Simulation summary

With DFT (PBEsol), we obtain for TaCuNiPd in Pmm2 (2/2 SL) a density of states within about 0.4 eV of the Fermi level of 0.583 states/eV per atom.

With HSE06 hybrid DFT, we obtain for Ag2Cd2InGa in Pm (remark: doubtful: it relaxed to a cell whose proportions differ from the given one's by over 8%) a density of states within about 0.4 eV of the Fermi level of 0.247 states/eV per atom.

Calculations on TaNi in Pmma with AM05 yield a density of states within about 0.4 eV of the Fermi level of 0.953 states/eV per atom.

Calculations on Cd5Y in Cmmm with r2SCAN meta-GGA yield a density of states within about 0.4 eV of the Fermi level of 0.424 states/eV per atom.

Calculations on Ni8N in Fm-3m with r2SCAN meta-GGA yield a density of states within about 0.4 eV of the Fermi level of 1.179 states/eV per atom, a spin polarisation near the Fermi level of -52.67 % and a largest spin moment on one atom of 0.795 μB.

With r2SCAN meta-GGA, we obtain for BaGa3Si in I4mm a density of states within about 0.4 eV of the Fermi level of 0.226 states/eV per atom.

With MS1, we obtain for Mg4Y6AlZn in P2/c (2/2 SL) a density of states within about 0.4 eV of the Fermi level of 0.830 states/eV per atom.

With HSE06 hybrid DFT, we obtain for CrMoB in P4/nbm (2/2 SL) a density of states within about 0.4 eV of the Fermi level of 0.508 states/eV per atom.